{"compound": "tetragonal Hf2Co5ZnB2", "space_group": "P4/mbm, no. 127", "method": "r2SCAN", "worst-axis ρ0λ [×10⁻¹⁶ Ω m²]": 156}
{"compound": "CaPdBi2", "space_group": "Cmcm", "method": "r2SCAN+rVV10", "worst-axis ρ0λ [×10⁻¹⁶ Ω m²]": 30.0}
{"compound": "monoclinic Hf2ZnAl2", "space_group": "C2/m, no. 12", "method": "r2SCAN", "worst-axis ρ0λ [×10⁻¹⁶ Ω m²]": 31.2}
{"compound": "TaNi9Si2", "space_group": "P4/mmm", "method": "r2SCAN", "worst-axis ρ0λ [×10⁻¹⁶ Ω m²]": 75.3}
{"compound": "hexagonal Nb4AlSnC2", "space_group": "P-6m2, no. 187", "method": "r2SCAN", "worst-axis ρ0λ [×10⁻¹⁶ Ω m²]": 54.8}
{"compound": "trigonal HfTaMn4", "space_group": "P-3m1, no. 164", "method": "r2SCAN", "worst-axis ρ0λ [×10⁻¹⁶ Ω m²]": 42.6}
{"compound": "monoclinic HfSnSe4", "space_group": "C2/m, no. 12", "method": "r2SCAN+rVV10", "worst-axis ρ0λ [×10⁻¹⁶ Ω m²]": 284}
{"compound": "orthorhombic PtInTe", "space_group": "Pca21, no. 29", "method": "r2SCAN", "worst-axis ρ0λ [×10⁻¹⁶ Ω m²]": 30.5}
{"compound": "SrPd4Ga2Al", "space_group": "R-3m", "method": "r2SCAN", "worst-axis ρ0λ [×10⁻¹⁶ Ω m²]": 27.1}
{"compound": "hexagonal MgCuSn", "space_group": "P63mc, no. 186", "method": "r2SCAN", "worst-axis ρ0λ [×10⁻¹⁶ Ω m²]": 10.9}
{"compound": "orthorhombic Sr3Cu3Zn2", "space_group": "Cmcm, no. 63", "method": "r2SCAN", "worst-axis ρ0λ [×10⁻¹⁶ Ω m²]": 37.6}
{"compound": "Mn2P3", "space_group": "C2/m", "method": "r2SCAN", "worst-axis ρ0λ [×10⁻¹⁶ Ω m²]": 103}
{"compound": "orthorhombic Zr3As2P", "space_group": "Immm, no. 71", "method": "r2SCAN", "worst-axis ρ0λ [×10⁻¹⁶ Ω m²]": 26.4}
{"compound": "rhombohedral PbTi4S8", "space_group": "R-3m, no. 166", "method": "r2SCAN", "worst-axis ρ0λ [×10⁻¹⁶ Ω m²]": 469, "degree of spin polarization of the current [%]": 19}
{"compound": "SrMg3Ga", "space_group": "P21/m", "method": "r2SCAN", "worst-axis ρ0λ [×10⁻¹⁶ Ω m²]": 29.7}
{"compound": "tetragonal Sc3RhGa12", "space_group": "P4/mmm, no. 123", "method": "r2SCAN", "worst-axis ρ0λ [×10⁻¹⁶ Ω m²]": 23.4}